At the HSE06 level, TaW4 [#166] (+2% biaxial strain parallel to (11-20), zero out-of-plane strain) shows a lowest optical phonon at the zone centre (negative if imaginary) of 158.0 cm⁻¹.
According to SG4, Sc2GeTe [#160] has a volume of 23 Å³/atom.
According to EAM (force field), PtAl4 [#166] (remark: doubtful: it relaxed to a cell whose proportions differ from the given one's by over 8%) has a shear modulus (Hill average) of 38.41 GPa, a Young's modulus (Hill average) of 102.3 GPa, an elastic constant C11 of 184.7 GPa, an elastic constant C12 of 94.10 GPa, an elastic constant C13 of 70.81 GPa and an elastic constant C33 of 111.4 GPa.
According to DD-RSH-CAM, ordered Cd0.5Hg0.5S [#8] (in the MgHgS2 lattice) has a computed band gap of 1.6 eV.